Computed values

[HSE06 hybrid DFT] HfZrO4 in Pc, N on O's site, polar orthorhombic phase, Hf and Zr in alternate (001) planes, charge +2, spin 1/2, on the O site with 2 Hf and 1 Zr at a mean 2.11 Å, about C1 symmetry, nucleus: Zr with 6 O at 2.05 to 2.23 Å and 1 N at 2.22 Å, 2.22 Å from the atom with the most spin: e²qQ/h (⁹¹Zr) = 24.9 MHz, EFG asymmetry parameter η = 0.81, spin density integrated over the atom's Voronoi cell = -0.008 electrons, l = 0 projected spin population in the atom's PAW sphere = -0.002 electrons, Nd↑ − Nd↓ in the atom's PAW sphere = -0.008 electrons
[HSE06 hybrid DFT] monoclinic ZrO2 in P21/c, Al on Zr's site, charge 0, spin 1/2, about C1 symmetry, nucleus: Zr with 7 O at 2.03 to 2.34 Å, 2.34 Å from the atom with the most spin (remark: a lower, rearranged state exists): e²qQ/h (⁹¹Zr) = -36.0 MHz, EFG asymmetry parameter η = 0.83, spin density integrated over the atom's Voronoi cell = -0.010 electrons, l = 0 projected spin population in the atom's PAW sphere = -0.002 electrons, PAW-sphere p spin population of the atom = -0.001 electrons, Nd↑ − Nd↓ in the atom's PAW sphere = -0.007 electrons